Task: estimate the r²SCAN+rVV10//rev-vdW-DF2 result for the reaction Rh(C2H4)2(acac)* → Rh(CH3C(O)CHC(CH2)O)(C2H4)2* + H* on Rh(211) precovered with 11.2 H per nm² (1.78 nm² cell, acac: acetylacetonate) (remark: the same calculation in rev-vdW-DF2 missed its lab check on clean surfaces' barriers; the slab's lower magnetic state isn't used; it binds differently on the clean surface).
Answer: change in transition-state energy from the clean surface, with both energies relative to the gas 0.68 eV

Task: estimate the r²SCAN+rVV10//rev-vdW-DF2 result for the elementary step Ru(acac)2(CO)<sub>2</sub>* → Ru(CH<sub>3</sub>C(O)CHC(CH<sub>2</sub>)O)(acac)(CO)<sub>2</sub>* + H* on Ru(10-15) with 10.6 B nm⁻² preadsorbed (1.69 nm² cell, acac: acetylacetonate) (remark: the same calculation in rev-vdW-DF2 missed its lab check on clean surfaces' barriers; the search may have missed a lower arrangement of the layer; the clean surface was searched harder than the layer; it binds differently on the clean surface).
Answer: change in transition-state energy from the clean surface, with both energies relative to the gas 1.02 eV

Q: What does RPBE//rev-vdW-DF2 give for the reaction AlH(CH3)2* → AlH(CH3)* + CH3* on Al/Ni-terminated NiAl(110) precovered with 3.7 (Cp) per nm² (1.64 nm² cell) (remark: the barrier may be far too high, as the path may not begin at the reactant's lowest pose; the clean surface's cell may differ in width)?
A: The change in transition-state energy from the clean surface, with both energies relative to the gas is 1.30 eV.

Task: estimate the optB88-vdW//rev-vdW-DF2 result for the reaction AlH3(N(CH3)3)* → AlH2(N(CH3)3)* + H* on Ir(111) precovered with 6.8 Cl per nm² (1.03 nm² cell) (remark: the same calculation in rev-vdW-DF2 missed its lab check on clean surfaces' barriers; the saddle has no imaginary mode on a rigid slab; the clean surface's value is doubtful).
Answer: change in transition-state energy from the clean surface, with both energies relative to the gas -0.43 eV